## hexagonal GaN, F_{i}, spin-polarized, total moment 1 μB at charge state 0 and 0 μB at charge state -1
DD-r2SCAN results
remark: one charge is never the lowest (negative U); such values missed their lab check
effective phonon energy (charge 0, along the 0/-1 configuration coordinate): 20 meV
relaxation energy (charge -1, from the geometry of charge 0): 2.00 eV
Huang Rhys factor (charge -1, from the geometry of charge 0): 48
effective phonon energy (charge -1, along the 0/-1 configuration coordinate): 40 meV
emission width at 0 K (electron capture at charge 0): 0.39 eV

## polar orthorhombic (Pca21) ZrO2 with Ge on 6.25% of the cation sites and uncompensated vacancies on 1.56% of the O sites, stress-free, one quasi-random Zr30Ge2O63 cell, uniform polarization reversal with oxygen crossing the cation planes, through Pbcm
r2SCAN+rVV10 results
volume per cation site (at the transition state): 33.09 Å³
computed band gap (at the transition state): 3.1 eV

## the reaction Al(CH3)2Cl2* + RhCl2* → Al(CH3)Cl2* + Rh(CH3)Cl2* on Al/Rh-terminated RhAl(110)
harmonic transition-state theory on optB88-vdW//rev-vdW-DF2 results
remark: the same calculation in rev-vdW-DF2 missed its lab check on barriers; a lower path, on which other bonds change too, may exist
log10 of the forward rate constant in s⁻¹ (200 °C, per site at unit coverages): 0.7
log10 of the forward rate constant in s⁻¹ (300 °C, per site at unit coverages): 2.7
log10 of the forward rate constant in s⁻¹ (400 °C, per site at unit coverages): 4.1
log10 of the backward rate constant in s⁻¹ (300 °C, per site at unit coverages): 1.8

## La-doped polar orthorhombic HfO2 (Pca2₁) with La on 6.25% of cation sites and charge-compensating vacancies on 1.56% of O sites, (111)-oriented film at -3% biaxial strain, single Hf30La2O63 special quasirandom structure
LDA results
remark: not checked against measurements
mean static permittivity (at fixed strain): 22.7
static permittivity normal to the film (at fixed strain): 24.5
mean optical permittivity: 5.14
static permittivity along the long axis a (at fixed strain): 19.6
static permittivity along b (at fixed strain): 23.1
static permittivity along the polar axis c (at fixed strain): 25.3

## cubic CaSn3 (space group Pm-3m), relaxed using the r2SCAN functional
HSE06 + Boltzmann transport with a constant mean free path results
remark: the same calculation in r2SCAN missed its lab check; the lattice has imaginary phonons at 295 K in one or more functionals
ordinary weak-field Hall coefficient at 295 K (negative if electron-like): 3.83 ×10⁻¹⁰ m³/C

## fluorine-doped penta-PdSe2 monolayer, fluorine on the selenium site, free-standing
dielectric-dependent range-separated hybrid r2SCAN results
remark: a charge is only barely stable
most stable charge with Fermi level in mid gap: 0.00 e
highest stable charge: 1 e
lowest stable charge: -1 e

## reaction MoCp(CO)2(NO)* → MoCp(CO)2* + NO* on Mo(110) precovered with 1.7 (Cp) per nm², simulation cell of 1.75 nm² in the surface plane
r2SCAN+rVV10//rev-vdW-DF2 results
remark: the same calculation in rev-vdW-DF2 missed its lab check on clean surfaces' barriers; the barrier may be too high, as the path starts above the reactants' lowest state
energy of the transition state relative to the gas-phase reactant: -6.34 eV

## (111) superlattice composed of the perovskites SrTiO3 and CaZrO3, 2 and 2 cation planes in turn, stress-free, space group R3, pseudocubic axes a ≤ b ≤ c
PBEsol on r2SCAN+rVV10 geometries results
remark: this method missed its lab check
optical permittivity along a: 5.15
optical permittivity along b: 5.15
optical permittivity along c: 5.16